Calculated properties

Calculations on SrNi4Sb2 (R-3m) with r2SCAN yield an enthalpy of formation of -0.38 eV per atom.
With HSE06, we obtain for Sr2MgAs2 (Ibam) a calculated E_gap of 1.90 eV.
With r2SCAN, we obtain for SrCu3Si2 (strontium copper silicide) (C2/m) a resistivity–mean free path product along the worst axis of 26.0 ×10⁻¹⁶ Ω m².
With r2SCAN shifted to the HSE06 gap, we obtain for In3CrS6 (indium chromium sulfide) (R3) a long-wavelength index of refraction of 2.81, an ε_inf of 7.88, a 589 nm refractive index of 3.13, a long-wavelength refractive-index anisotropy of 0.011, a birefringence at 589 nm of 0.029 and a lowest photon energy with direct absorption coefficient α_dir ≥ 1 μm⁻¹ of 2.41 eV.
With r2SCAN, we obtain for the Zr-Sn compound Zr3Sn (Pm-3m) a Fermi-level density of states of 0.98 per eV per atom.
With r2SCAN, we obtain for Sn-119 Moessbauer spectrometry of Ti2SnO6 (titanium tin oxide) (P-31m) a Sn isomer shift relative to CaSnO3 or SnO2 of 0.04 mm/s, a Mössbauer quadrupole splitting of tin of 0.06 mm/s, a tin electric field gradient (V_zz) of -0.77 ×10²¹ V/m² and a quadrupole asymmetry parameter for tin of 0.00.
With HSE06, we obtain for FeBaBP2O9 (P-1) a maximum absolute local magnetic moment on Fe (atomic-sphere integration) of 3.89 μB and a maximum absolute local magnetic moment on O (atomic-sphere integration) of 0.19 μB.
Calculations on CaYSbO (P4/nmm) with r2SCAN yield an enthalpy of formation of -2.30 eV per atom.
Calculations on Cu3ZnGe (R-3m) with r2SCAN yield an imaginary dielectric function ε_2 (interband only) at 0.5 eV of 53, an imaginary dielectric function ε_2 (interband only) at 0.75 eV of 61, an imaginary dielectric function ε_2 (interband only) at 1 eV of 57, an imaginary dielectric function ε_2 (interband only) at 1.25 eV of 74, an imaginary dielectric function ε_2 (interband only) at 1.5 eV of 58 and an imaginary dielectric function ε_2 (interband only) at 2 eV of 21.
Calculations on KCaErCl6 (P-31c) with r2SCAN+rVV10 yield an electron effective mass m* of 3.00 mₑ.
Calculations on Mg2In2Se4S (P-3m1) with r2SCAN+rVV10 yield a B_0 of 38 GPa.
With r2SCAN+U, we obtain for UNaIBr4 (C2/m) an enthalpy of formation of -1.54 eV per atom.
With r2SCAN+U, we obtain for CdInCrO4 (cadmium indium chromium oxide) (Imma) an electron effective mass m_e* along the b direction of 0.30 mₑ, a c-axis electron effective mass of 0.31 mₑ and a m_e*[100] of 0.34 mₑ.
With r2SCAN, we obtain for AlCsPH (P63mc) an in-plane electron effective mass m*_ab of 0.37 mₑ and a c-axis electron effective mass of 0.85 mₑ.
With r2SCAN, we obtain for Sc12Ni6Ge (Im-3) a Fermi-level density of states of 1.16 per eV per atom.
With r2SCAN shifted to the HSE06 gap, we obtain for Ba3CuTa2O9 (barium copper tantalum oxide) (C2/m) a n (λ = 589 nm, E at 30° to c) of 2.02, a refractive index n along [010] at λ = 589 nm of 2.03 and an index of refraction at 589 nm along a principal axis tilted 33° from a of 2.06.
With r2SCAN, we obtain for LiCe3Pa3S8 (lithium cerium protactinium sulfide) (R-3m) a density of states at the Fermi level with spin-orbit coupling of 0.36 per eV per atom.
Calculations on KMnZrSe3 (potassium manganese zirconium selenide) (Cmcm) with r2SCAN+rVV10 yield a volume of 24.7 Å^3/atom.
Calculations on the Sc-Ir-In compound Sc2IrIn (P4/mmm) with r2SCAN yield an average Bader volume of Sc of 11.3 Å^3, an average Bader volume of Ir of 26.1 Å^3 and an average Bader volume of In of 29.6 Å^3.
Calculations on Mn3Pd12Ge (manganese palladium germanide) (P4/mmm) with r2SCAN yield a B_0 of 165 GPa.
Calculations on RbLiMn2Cl6 (rubidium lithium manganese chloride) (C2/c) with r2SCAN+U+rVV10 yield a rubidium electric field gradient (V_zz) of -3.21 ×10²¹ V/m², a quadrupole asymmetry parameter for rubidium of 1, a magnitude of C_Q(Rb) of 10.4 MHz, a highest zero-field quadrupole resonance frequency of the Rb nuclei of 5.99 MHz, a lithium electric field gradient (V_zz) of -0.048 ×10²¹ V/m² and a quadrupole asymmetry parameter for lithium of 0.95.
With r2SCAN shifted to the HSE06 gap, we obtain for Tl2ZnSnF6 (thallium zinc tin fluoride) (R-3) an ordinary-ray index of refraction at a wavelength of 589 nm of 1.95 and a n (E ∥ c, λ = 589 nm) of 1.98.
With r2SCAN, we obtain for CaCuAuSi2 (I-4m2) a Ca-3d N(E_F) per eV per Ca atom of 0.23, a Cu-3d N(E_F) per eV per Cu atom of 0.11, an Au-5d N(E_F) per eV per Au atom of 0.10 and a Si-3p N(E_F) per eV per Si atom of 0.32.
With r2SCAN, we obtain for the Ta-Pd compound Ta5Pd2 (I4/mmm) an absorption cross section per unit volume of a small sphere in water from 400 to 700 nm of 12 μm²/μm³ and an absorption cross section per unit volume of a small sphere in water from 700 to 1350 nm of 5.2 μm²/μm³.